Relaxed structures from a DFT study of these cases:
- a Si vacancy with added H near the interface of SiO2 on Si0.75Ge0.25(001) strained to Si
- a Si vacancy near the interface of SiO2 on Si0.75Ge0.25(001) strained to Si

They can include metastable forms and reference structures, such as a clean host or a free molecule. Learned potentials proposed many of the starting structures, and made any amorphous part.

A periodic cell (Ge20H7O69Si112, charge -2, net moment 1 μB), relaxed in r2SCAN:
208
Lattice="10.8886 0 0 0 10.8886 0 0.5327 0.1803 30.2467" pbc="T T T"
O 2.851 8.233 0.105
O 8.365 2.749 0.223
Si 1.689 7.143 0.565
Si 3.968 9.355 0.603
Si 1.318 1.333 0.695
Si 4.452 4.143 0.655
Si 7.502 7.417 0.744
Si 9.193 9.135 0.74
Si 7.294 1.605 0.754
Si 9.471 3.819 0.833
Si 2.851 5.456 1.818
Si 2.87 0.083 1.939
Si 0.152 8.245 1.948
Si 5.625 8.249 1.911
Si 8.37 5.569 1.958
Si 5.744 2.81 2.057
Si 8.347 10.894 2.071
Si 0.09 2.655 2.163
Si 4.256 6.817 3.228
Si 4.268 1.439 3.301
Si 1.553 4.115 3.296
Si 1.528 9.595 3.319
Si 7.062 4.196 3.391
Si 9.763 6.85 3.356
Si 6.906 9.596 3.377
Si 9.665 1.319 3.501
Si 2.933 8.217 4.625
Si 2.941 2.81 4.679
Ge 0.209 5.463 4.739
Ge 5.597 5.503 4.72
Si 8.365 8.244 4.676
Ge 5.573 0.07 4.764
Si 8.378 2.804 4.764
Ge 0.191 10.869 4.811
Ge 1.588 1.447 6.112
Si 4.262 4.125 6.126
Ge 1.615 6.879 6.11
Ge 7.018 6.904 6.108
Si 4.222 9.544 6.108
Ge 6.998 1.457 6.153
Si 9.732 4.116 6.152
Si 9.684 9.527 6.163
Si 8.375 0.056 7.516
Si 0.211 2.788 7.515
Si 5.626 2.815 7.523
Si 2.966 5.498 7.521
Si 8.382 5.503 7.481
Si 0.192 8.201 7.5
Si 5.62 8.251 7.494
Si 2.916 10.926 7.487
Si 4.258 1.428 8.828
Si 1.568 9.559 8.844
Si 9.722 1.449 8.87
Si 1.603 4.12 8.856
Si 7.028 4.168 8.855
Si 9.732 6.847 8.858
Si 4.317 6.875 8.891
Si 7.004 9.583 8.856
Ge 5.618 0.084 10.215
Si 2.973 2.791 10.236
Si 8.414 2.875 10.232
Ge 0.222 5.463 10.229
Si 2.951 8.241 10.23
Si 8.363 8.211 10.198
Ge 11.065 10.906 10.22
Ge 5.706 5.518 10.304
Ge 1.624 1.381 11.6
Ge 6.966 1.566 11.584
Ge 1.559 6.905 11.642
Si 9.699 9.522 11.583
Si 4.31 9.581 11.627
Si 4.303 4.14 11.662
Si 9.747 4.18 11.697
Ge 7.201 6.812 11.77
Si 8.29 10.962 12.808
Si 0.245 2.762 12.931
Si 2.965 5.498 13.016
Si 10.797 7.987 12.999
Si 5.702 8.235 12.969
Si 2.956 10.896 13.025
Si 5.688 2.913 13.124
Si 8.812 5.668 13.301
Si 9.658 1.392 14.13
Si 1.47 9.399 14.096
Si 1.574 4.104 14.325
Si 7.044 9.637 14.291
Si 4.299 1.448 14.387
Si 4.34 6.926 14.353
Si 7.188 4.255 14.484
Si 10.728 10.545 15.248
Si 9.041 8.9 15.319
H 9.308 7.438 15.457
Ge 10.825 5.329 15.566
Si 2.723 8.112 15.594
Si 8.367 2.565 15.707
Si 2.999 2.867 15.761
Ge 5.557 10.86 15.788
Ge 5.834 5.784 15.885
O 11.117 0.196 16.76
O 2.161 2.005 16.913
Si 10.127 3.473 16.923
Si 1.596 6.479 16.917
Si 4.107 4.577 17.023
Si 3.885 9.566 16.976
Si 7.168 1.077 17.14
Si 0.629 1.657 17.363
O 2.85 5.544 17.496
Si 8.443 9.168 17.5
H 2.995 10.565 17.624
Ge 6.844 7.303 17.748
O 7.994 10.72 17.855
O 0.888 7.17 18.243
H 9.694 3.853 18.291
O 6.62 2.029 18.359
O 4.828 4.003 18.386
O 9.63 8.785 18.584
Si 5.076 8.522 18.673
O 0.564 1.394 18.963
Si 6.148 3.388 19.085
Si 10.486 7.518 19.138
O 7.386 4.438 19.198
O 9.516 6.211 19.233
Si 7.904 5.971 19.441
O 5.671 9.816 19.533
O 4.337 7.593 19.824
Si 10.921 1.159 20.439
O 5.699 3.018 20.59
O 11.023 7.99 20.609
O 9.3 1.022 20.656
O 0.664 10.639 20.973
O 7.751 6.294 21.052
Si 5.529 10.325 21.052
O 4.553 0.708 21.208
O 0.508 2.443 21.286
O 3.136 2.879 21.315
Si 4.394 7.626 21.434
Si 4.615 2.289 21.522
Si 10.892 9.284 21.565
O 6.99 10.773 21.573
O 1.49 4.855 21.817
O 9.312 9.574 21.846
Si 8.56 11.01 21.791
O 2.905 7.221 21.917
O 4.873 9.107 21.918
Si 1.706 3.235 21.992
O 5.416 6.565 22.104
Si 6.923 6.08 22.412
Si 2.247 5.977 22.699
O 6.952 4.517 22.861
O 5.142 2.534 23.041
O 0.747 8.997 22.973
O 8.74 0.869 23.219
O 3.461 5.18 23.419
O 1.622 2.751 23.531
O 7.508 6.952 23.661
Si 6.195 3.468 23.834
O 1.272 6.565 23.847
H 2.135 3.21 24.203
Si 0.57 7.977 24.202
O 9.899 7.702 24.414
O 7.227 2.512 24.625
Si 8.131 1.171 24.672
O 5.39 4.341 24.94
Si 3.971 5.098 24.936
Si 8.481 7.187 24.929
O 7.235 10.775 25.142
O 1.198 8.595 25.546
O 2.818 4.198 25.634
O 4.107 6.579 25.555
O 9.376 1.455 25.673
O 8.677 5.781 25.726
O 7.921 8.329 25.946
H 2.779 10.532 25.938
O 5.424 8.882 25.982
Si 6.893 9.564 26.167
O 0.772 2.725 26.443
Si 2.09 9.424 26.608
Si 4.541 7.688 26.653
Si 10.154 2.245 26.844
Si 2.057 3.579 26.912
O 9.324 3.602 27.189
Si 8.96 5.185 27.204
O 3.2 8.391 27.23
O 3.124 2.617 27.647
O 5.266 4.208 27.665
O 6.967 10.222 27.65
O 1.671 4.826 27.848
O 5.4 6.883 27.78
O 1.122 10.027 27.754
O 5.421 1.5 27.945
O 10.196 6.027 27.865
O 10.308 1.192 28.068
O 7.604 5.385 28.055
Si 4.596 2.85 28.274
Si 6.024 5.49 28.34
Si 6.19 0.282 28.711
Si 0.587 5.584 28.774
Si 11.039 10.812 28.782
O 9.961 9.768 29.397
O 1.368 6.809 29.481
O 5.12 10.245 29.498
H 7.772 7.359 29.55
O 7.251 0.983 29.693
O 10.923 4.511 29.83
O 4.493 3.13 29.862
O 5.792 5.408 29.942
H 2.38 2.476 29.974
O 0.984 0.43 30.06

A periodic cell (Ge20H7O69Si112, charge -2, net moment 1 μB), relaxed in r2SCAN:
208
Lattice="10.8886 0 0 0 10.8886 0 0.5327 0.1803 30.2467" pbc="T T T"
O 2.826 8.193 0.133
O 8.341 2.706 0.235
Si 4.419 4.116 0.642
Si 1.668 7.098 0.589
Si 3.946 9.316 0.624
Si 1.296 1.287 0.709
Si 9.158 9.106 0.744
Si 7.262 1.566 0.762
Si 9.453 3.777 0.833
Si 7.469 7.381 0.754
Si 2.825 5.415 1.843
Si 5.594 8.205 1.936
Si 2.838 0.038 1.964
Si 8.34 5.526 1.961
Si 0.111 8.201 1.959
Si 5.7 2.771 2.055
Si 8.304 10.851 2.092
Si 0.058 2.609 2.175
Si 4.231 1.401 3.324
Si 1.518 4.069 3.319
Si 4.22 6.775 3.256
Si 1.484 9.549 3.338
Si 7.023 4.154 3.395
Si 9.718 6.806 3.376
Si 6.865 9.551 3.408
Si 9.627 1.277 3.519
Si 2.894 2.758 4.712
Ge 5.557 5.449 4.742
Si 2.884 8.17 4.651
Si 8.312 8.188 4.711
Si 8.331 2.76 4.781
Ge 0.16 5.412 4.763
Ge 0.141 10.817 4.838
Ge 5.525 10.913 4.794
Ge 1.558 6.833 6.137
Si 4.165 9.498 6.14
Ge 1.539 1.388 6.15
Ge 6.95 1.419 6.179
Si 4.218 4.077 6.155
Si 9.684 4.058 6.185
Ge 6.963 6.843 6.151
Si 9.624 9.479 6.195
Si 2.906 5.444 7.543
Si 8.325 5.431 7.526
Si 5.551 8.196 7.53
Si 11.018 8.152 7.534
Si 2.86 10.869 7.541
Si 0.151 2.717 7.559
Si 5.571 2.762 7.562
Si 8.312 10.9 7.552
Si 4.207 1.377 8.881
Si 9.661 1.377 8.934
Si 1.56 4.049 8.882
Si 6.973 4.092 8.916
Si 4.229 6.828 8.929
Si 9.672 6.789 8.89
Si 1.487 9.511 8.897
Si 6.921 9.55 8.884
Ge 11.054 5.381 10.242
Si 8.294 8.182 10.198
Si 2.916 2.728 10.294
Si 8.342 2.775 10.316
Ge 5.617 5.458 10.324
Si 2.847 8.183 10.286
Ge 11.002 10.848 10.317
Ge 5.54 10.914 10.293
Ge 1.556 1.351 11.697
Ge 6.927 1.433 11.712
Si 4.26 4.071 11.714
Si 9.7 4.112 11.726
Ge 1.489 6.791 11.692
Ge 7.071 6.825 11.732
Si 9.622 9.42 11.656
Si 4.16 9.555 11.688
Si 10.668 7.798 13.028
Si 5.572 8.218 12.977
Si 8.257 10.816 12.978
Si 11.08 2.733 13.054
Si 2.903 5.409 13.072
Si 5.644 2.853 13.19
Si 8.726 5.733 13.154
Si 2.81 10.826 13.166
Si 9.629 1.299 14.246
Si 1.258 9.247 14.223
Si 7.205 4.293 14.429
Si 4.261 6.888 14.356
Si 6.84 9.568 14.408
Si 4.213 1.437 14.511
Si 1.533 4.089 14.472
H 8.948 7.31 15.24
Si 10.886 10.689 15.537
Si 8.444 2.706 15.701
Ge 10.919 5.509 15.687
Si 2.724 8.106 15.663
Ge 5.801 5.723 15.791
Si 3.053 2.955 15.91
Si 8.108 8.32 15.915
Ge 5.565 10.947 15.903
O 1.113 0.76 16.274
Si 10.22 3.604 16.959
Si 4.231 4.591 17.042
Si 3.892 9.602 17.022
Si 7.326 1.206 17.117
Si 1.76 6.443 17.053
Si 9.401 9.789 17.102
Si 0.867 1.916 17.39
O 2.389 2.507 17.405
Ge 6.826 7.182 17.537
O 3.069 5.599 17.63
O 8.41 10.984 17.68
H 2.994 10.525 17.769
H 9.762 3.887 18.344
O 5.036 4.007 18.345
O 6.809 2.027 18.441
O 1.105 7.155 18.398
O 10.025 8.993 18.412
Si 5.225 8.553 18.587
O 0.414 1.14 18.757
Si 6.339 3.428 19.083
Si 10.652 7.665 19.111
O 7.571 4.488 19.154
O 9.57 6.445 19.173
Si 7.994 6.057 19.348
O 5.859 9.84 19.437
O 4.623 7.57 19.78
Si 10.961 1.208 20.317
O 5.865 3.127 20.596
O 11.072 8.12 20.624
O 9.365 1.152 20.681
O 0.679 2.587 20.888
Si 5.628 10.407 20.929
O 4.654 0.803 21.026
O 7.739 6.357 20.957
O 0.727 10.766 20.998
O 3.271 2.994 21.222
Si 4.73 2.365 21.438
Si 4.525 7.698 21.383
O 7.052 10.876 21.518
O 1.587 4.967 21.634
Si 10.948 9.409 21.58
Si 8.609 0.231 21.786
Si 1.788 3.344 21.767
O 3.012 7.304 21.809
O 4.935 9.216 21.805
O 9.366 9.689 21.841
O 5.498 6.682 22.182
Si 7.002 6.136 22.376
Si 2.314 6.066 22.569
O 6.996 4.577 22.855
O 5.21 2.553 22.984
O 0.782 9.119 22.995
O 8.735 0.947 23.232
O 1.542 2.819 23.279
O 3.47 5.237 23.35
O 7.677 6.986 23.593
O 1.31 6.643 23.696
Si 6.217 3.517 23.805
H 2.018 3.229 24.008
Si 0.65 8.037 24.176
O 10.001 7.747 24.492
O 7.225 2.568 24.643
Si 8.102 1.208 24.682
O 5.363 4.372 24.89
Si 3.938 5.119 24.878
Si 8.559 7.223 24.923
O 7.194 10.809 25.13
O 1.35 8.599 25.506
O 2.776 4.2 25.551
O 4.055 6.579 25.551
O 9.337 1.442 25.705
O 8.704 5.816 25.734
O 7.943 8.368 25.903
O 5.431 8.848 25.945
Si 6.882 9.571 26.139
H 2.818 10.586 26.053
O 0.765 2.696 26.377
Si 4.545 7.67 26.643
Si 2.135 9.431 26.644
Si 10.157 2.237 26.841
Si 2.041 3.572 26.842
O 9.354 3.61 27.184
Si 8.966 5.19 27.205
O 3.244 8.403 27.274
O 3.112 2.621 27.586
O 5.277 4.169 27.645
O 6.931 10.204 27.636
O 1.629 4.797 27.8
O 5.41 6.847 27.751
O 1.087 9.966 27.757
O 10.182 6.03 27.902
O 5.375 1.46 27.96
O 7.601 5.355 28.049
O 10.34 1.189 28.07
Si 4.57 2.831 28.253
Si 6.02 5.455 28.326
Si 6.159 0.247 28.715
Si 0.579 5.542 28.776
Si 11.025 10.782 28.785
O 9.925 9.762 29.405
O 1.38 6.746 29.494
O 5.108 10.203 29.52
H 7.723 7.331 29.562
O 7.227 0.952 29.691
O 4.438 3.125 29.837
O 10.915 4.459 29.828
O 5.767 5.376 29.928
H 2.359 2.428 29.985
O 0.981 0.374 30.067

A periodic cell (Ge20H7O69Si112, charge -2, net moment 1 μB), relaxed in r2SCAN:
208
Lattice="10.8886 0 0 0 10.8886 0 0.5327 0.1803 30.2467" pbc="T T T"
O 2.831 8.235 0.126
O 8.344 2.742 0.24
Si 1.679 7.149 0.615
Si 3.951 9.35 0.637
Si 1.318 1.336 0.738
Si 4.438 4.139 0.674
Si 7.276 1.605 0.796
Si 7.487 7.418 0.784
Si 9.169 9.138 0.764
Si 9.45 3.805 0.865
Si 2.83 5.444 1.842
Si 5.594 8.237 1.938
Si 2.847 0.065 1.977
Si 8.342 5.551 1.981
Si 0.113 8.238 1.981
Si 5.711 2.801 2.084
Si 8.312 10.875 2.105
Si 0.055 2.63 2.192
Si 4.231 1.432 3.329
Si 1.525 4.09 3.31
Si 4.216 6.811 3.255
Si 7.029 4.181 3.418
Si 9.72 6.835 3.381
Si 1.493 9.578 3.353
Si 6.87 9.573 3.406
Si 9.62 1.303 3.536
Si 2.884 8.189 4.647
Si 2.89 2.783 4.695
Ge 5.539 5.471 4.741
Si 8.312 8.209 4.686
Ge 5.515 0.035 4.782
Si 8.321 2.779 4.785
Ge 0.152 5.419 4.75
Ge 0.131 10.835 4.845
Ge 1.537 1.418 6.138
Si 4.197 4.093 6.15
Ge 1.549 6.844 6.124
Ge 6.967 6.868 6.132
Si 4.163 9.511 6.134
Ge 6.937 1.425 6.173
Si 9.677 4.071 6.179
Si 9.61 9.481 6.184
Si 0.135 2.731 7.545
Si 5.545 2.768 7.537
Si 2.875 5.447 7.533
Si 8.316 5.443 7.499
Si 10.996 8.148 7.515
Si 5.551 8.206 7.509
Si 2.847 10.879 7.511
Si 8.289 10.884 7.532
Si 4.179 1.387 8.854
Si 9.643 1.366 8.887
Si 1.514 4.073 8.887
Si 6.958 4.101 8.864
Si 4.22 6.838 8.883
Si 9.653 6.787 8.885
Si 1.473 9.515 8.851
Si 6.912 9.538 8.893
Si 8.316 2.766 10.234
Si 2.845 8.196 10.222
Si 8.287 8.156 10.214
Si 2.872 2.732 10.259
Ge 5.588 5.449 10.27
Ge 11.005 5.389 10.284
Ge 10.974 10.831 10.271
Ge 5.502 10.913 10.264
Ge 6.907 1.454 11.633
Ge 1.522 6.821 11.65
Si 9.603 9.433 11.649
Ge 1.509 1.346 11.651
Si 9.631 4.047 11.709
Si 4.227 4.071 11.655
Ge 6.997 6.813 11.712
Si 4.115 9.556 11.658
Si 8.218 10.854 12.903
Si 11.011 2.666 13.036
Si 2.929 5.441 13.022
Si 10.896 8.018 13.031
Si 5.522 8.232 12.95
Si 5.566 2.807 13.111
Si 8.41 5.47 13.138
Si 2.787 10.867 13.129
Si 9.579 1.223 14.275
Si 1.542 4.059 14.314
Si 6.777 9.653 14.306
Si 4.183 1.419 14.436
Si 4.276 6.887 14.367
Si 1.323 9.405 14.356
Si 6.989 4.161 14.489
Si 9.538 6.915 14.622
H 7.694 8.76 15.074
Si 8.313 2.591 15.685
Ge 11.045 5.369 15.71
Si 2.757 8.112 15.683
Si 10.52 10.421 15.652
Si 3.001 2.937 15.768
Ge 5.869 5.853 15.874
Ge 5.48 10.933 15.872
O 0.383 0.335 16.882
Si 10.057 3.548 16.89
O 2.205 2.211 17.039
Si 4.21 4.586 17.007
Si 7.226 1.093 17.147
Si 1.763 6.484 17.062
Si 8.89 9.289 17.132
Si 3.912 9.563 17.076
Si 0.669 1.833 17.424
Ge 7.143 7.452 17.511
O 2.984 5.516 17.607
O 8.162 10.712 17.637
H 2.976 10.469 17.798
H 9.622 3.931 18.25
O 4.951 3.857 18.269
O 1.077 7.146 18.394
O 9.861 8.814 18.394
O 6.819 1.984 18.471
Si 5.347 8.588 18.614
O 0.524 1.681 19.025
Si 6.273 3.391 19.063
O 7.433 4.534 19.087
Si 10.602 7.572 19.134
O 9.614 6.279 19.225
Si 7.991 6.056 19.354
O 5.852 9.913 19.479
O 4.757 7.546 19.766
Si 10.925 1.306 20.488
O 5.781 3.142 20.577
O 11.032 8.095 20.613
O 9.306 1.17 20.709
O 0.661 10.745 20.897
O 7.756 6.339 20.963
Si 5.593 10.43 20.985
O 4.614 0.817 21.087
O 3.199 2.971 21.281
O 0.555 2.515 21.406
Si 4.558 7.673 21.368
Si 4.682 2.385 21.478
Si 10.902 9.406 21.54
O 7.007 10.894 21.604
O 3.042 7.224 21.725
Si 8.576 0.229 21.821
O 1.552 4.926 21.831
O 4.888 9.209 21.801
O 9.32 9.678 21.807
Si 1.796 3.315 22.028
O 5.54 6.709 22.212
Si 7.042 6.149 22.399
Si 2.354 6.078 22.633
O 7.02 4.59 22.866
O 0.76 9.156 22.947
O 5.211 2.599 22.999
O 8.775 0.915 23.269
O 3.533 5.282 23.409
O 1.791 2.814 23.558
O 7.742 7.005 23.594
Si 6.242 3.537 23.825
O 1.41 6.752 23.75
H 2.254 3.307 24.242
Si 0.687 8.128 24.183
O 10.051 7.787 24.522
O 7.257 2.576 24.63
Si 8.145 1.226 24.714
O 5.414 4.392 24.928
Si 4.004 5.168 24.939
Si 8.605 7.255 24.941
O 7.235 10.841 25.18
O 1.391 8.772 25.467
O 2.833 4.284 25.638
O 4.141 6.635 25.576
O 9.388 1.496 25.712
O 8.741 5.847 25.745
O 7.969 8.395 25.913
O 5.462 8.904 26.008
H 2.903 10.675 26.146
Si 6.923 9.605 26.19
O 0.794 2.771 26.43
Si 4.575 7.723 26.695
Si 2.173 9.517 26.669
Si 10.186 2.288 26.871
Si 2.076 3.627 26.911
O 9.355 3.646 27.205
Si 8.987 5.229 27.226
O 3.242 8.434 27.278
O 3.147 2.651 27.619
O 5.299 4.213 27.673
O 6.983 10.234 27.684
O 5.416 6.896 27.814
O 1.101 10.019 27.768
O 1.671 4.841 27.879
O 10.212 6.062 27.909
O 5.417 1.495 27.964
O 10.354 1.233 28.09
O 7.618 5.415 28.055
Si 4.609 2.861 28.278
Si 6.041 5.497 28.367
Si 6.182 0.281 28.746
Si 0.589 5.588 28.822
Si 11.047 10.829 28.809
O 9.952 9.809 29.427
O 1.372 6.807 29.527
O 5.112 10.241 29.528
H 7.733 7.352 29.595
O 7.232 0.99 29.729
O 4.482 3.142 29.861
O 10.908 4.51 29.864
H 2.385 2.5 30.038
O 5.802 5.396 29.965
O 1.02 0.43 30.07

A periodic cell (Ge20H7O69Si112, charge -1), relaxed in r2SCAN:
208
Lattice="10.8886 0 0 0 10.8886 0 0.5327 0.1803 30.2467" pbc="T T T"
O 2.847 8.188 0.145
O 8.358 2.701 0.246
Si 4.439 4.112 0.638
Si 1.688 7.095 0.595
Si 3.964 9.312 0.632
Si 1.311 1.277 0.712
Si 9.177 9.099 0.75
Si 7.279 1.559 0.765
Si 9.47 3.771 0.841
Si 7.49 7.37 0.765
Si 2.847 5.41 1.844
Si 5.615 8.198 1.941
Si 2.854 0.031 1.972
Si 8.358 5.516 1.975
Si 0.133 8.199 1.965
Si 5.717 2.767 2.055
Si 8.324 10.845 2.095
Si 0.079 2.602 2.181
Si 4.25 1.397 3.323
Si 1.54 4.064 3.318
Si 4.241 6.769 3.259
Si 1.505 9.545 3.349
Si 7.035 4.142 3.405
Si 9.746 6.8 3.375
Si 6.89 9.544 3.409
Si 9.647 1.27 3.522
Si 2.917 2.756 4.71
Ge 5.571 5.442 4.749
Si 2.91 8.164 4.657
Si 8.341 8.177 4.707
Si 8.348 2.748 4.786
Ge 0.19 5.41 4.764
Ge 0.16 10.814 4.844
Ge 5.549 10.909 4.789
Ge 1.559 1.392 6.146
Ge 1.595 6.821 6.146
Ge 6.993 6.832 6.144
Si 4.198 9.494 6.137
Ge 6.972 1.399 6.187
Si 4.233 4.068 6.164
Si 9.702 4.063 6.173
Si 9.653 9.46 6.193
Si 0.171 2.735 7.542
Si 8.343 5.421 7.528
Si 0.161 8.136 7.535
Si 5.595 8.19 7.522
Si 2.888 10.87 7.523
Si 5.592 2.753 7.561
Si 2.936 5.438 7.569
Si 8.334 10.864 7.551
Si 4.223 1.375 8.873
Si 9.679 1.378 8.883
Si 1.548 4.068 8.9
Si 6.992 4.08 8.921
Si 4.307 6.818 8.932
Si 9.691 6.781 8.89
Si 1.534 9.502 8.875
Si 6.949 9.519 8.911
Si 8.331 8.143 10.239
Ge 11.05 10.885 10.24
Si 2.929 2.743 10.27
Si 8.335 2.717 10.289
Ge 11.023 5.38 10.288
Si 2.93 8.191 10.253
Ge 5.553 10.903 10.281
Ge 5.695 5.46 10.373
Ge 1.569 6.803 11.62
Si 9.626 9.538 11.573
Ge 1.593 1.342 11.656
Ge 6.914 1.408 11.719
Si 9.673 4.018 11.719
Si 4.26 4.079 11.699
Si 4.232 9.53 11.705
Ge 7.173 6.795 11.856
Si 11.004 8.19 12.859
Si 11.065 2.65 13.014
Si 5.646 8.213 13.04
Si 8.23 10.791 12.993
Si 2.909 5.429 13.055
Si 2.879 10.872 13.129
Si 5.568 2.798 13.171
Si 8.625 5.391 13.315
H 10.083 7.269 13.595
Si 9.592 1.274 14.247
Si 1.372 9.464 14.312
Si 1.462 4.089 14.357
Si 4.268 6.886 14.355
Si 4.173 1.426 14.533
Si 7.009 4.164 14.511
Si 6.975 9.463 14.509
Ge 10.762 5.448 15.557
Si 2.759 8.157 15.638
Si 10.815 10.731 15.633
Si 8.326 2.618 15.697
Si 2.969 2.994 15.911
Ge 5.748 5.757 15.864
Si 8.428 8.136 15.862
Ge 5.554 10.887 15.898
O 1.004 0.895 16.302
Si 10.021 3.645 16.93
Si 1.608 6.586 16.941
Si 4.098 4.657 17.046
Si 3.892 9.595 17.073
Si 7.218 1.189 17.164
Si 9.282 9.795 17.169
Si 0.761 2.038 17.421
O 2.282 2.626 17.412
O 2.814 5.6 17.495
Ge 6.905 7.257 17.484
H 2.952 10.537 17.745
O 8.309 0.118 17.759
H 9.577 4.043 18.281
O 0.94 7.245 18.275
O 6.631 2.097 18.393
O 4.854 4.094 18.387
O 9.894 9.065 18.527
Si 5.272 8.563 18.609
O 11.17 1.279 18.77
Si 6.18 3.487 19.082
O 7.432 4.525 19.139
Si 10.543 7.705 19.129
O 9.505 6.451 19.191
Si 7.915 6.079 19.357
O 5.864 9.859 19.464
O 4.69 7.54 19.777
Si 10.872 1.243 20.346
O 5.744 3.161 20.595
O 11.06 8.112 20.621
O 9.283 1.159 20.71
O 0.666 10.776 20.939
O 4.619 0.801 21.033
O 0.591 2.6 20.954
O 7.688 6.363 20.966
Si 5.595 10.408 20.962
O 3.183 2.945 21.291
Si 4.517 7.677 21.381
Si 4.662 2.358 21.471
Si 10.919 9.418 21.562
O 7.004 10.865 21.59
O 1.54 4.965 21.658
O 2.996 7.269 21.749
Si 8.568 0.216 21.825
Si 1.711 3.344 21.832
O 4.881 9.207 21.799
O 9.335 9.678 21.83
O 5.476 6.687 22.223
Si 6.98 6.129 22.399
Si 2.293 6.069 22.567
O 6.972 4.564 22.852
O 5.19 2.538 22.997
O 0.775 9.152 22.969
O 8.739 0.917 23.27
O 1.448 2.851 23.348
O 3.445 5.238 23.352
O 7.676 6.969 23.605
O 1.313 6.687 23.691
Si 6.2 3.506 23.813
H 1.939 3.252 24.072
Si 0.645 8.078 24.162
O 9.994 7.784 24.47
O 7.215 2.561 24.646
Si 8.093 1.203 24.711
O 5.346 4.369 24.889
Si 3.921 5.118 24.878
Si 8.57 7.228 24.925
O 7.183 10.808 25.155
O 1.343 8.651 25.487
O 2.763 4.199 25.557
O 4.047 6.576 25.552
O 9.324 1.448 25.736
O 8.748 5.824 25.734
O 7.941 8.36 25.91
O 5.427 8.843 25.959
H 2.839 10.605 26.073
Si 6.879 9.561 26.154
O 0.766 2.692 26.402
Si 4.533 7.667 26.648
Si 2.137 9.45 26.643
Si 10.154 2.241 26.865
Si 2.045 3.568 26.857
O 9.358 3.619 27.207
Si 8.98 5.201 27.211
O 3.228 8.4 27.27
O 3.126 2.619 27.59
O 5.294 4.163 27.648
O 6.938 10.186 27.655
O 1.643 4.794 27.818
O 5.389 6.844 27.763
O 1.09 9.98 27.76
O 10.194 6.035 27.923
O 5.391 1.456 27.966
O 7.606 5.383 28.035
O 10.336 1.196 28.098
Si 4.585 2.827 28.253
Si 6.026 5.459 28.323
Si 6.171 0.243 28.722
Si 0.592 5.542 28.788
Si 11.03 10.784 28.793
O 9.937 9.755 29.415
O 1.395 6.746 29.508
O 5.117 10.208 29.536
H 7.746 7.313 29.575
O 7.242 0.945 29.7
O 4.452 3.121 29.841
O 10.934 4.462 29.847
O 5.788 5.371 29.93
H 2.381 2.414 29.989
O 0.986 0.366 30.083
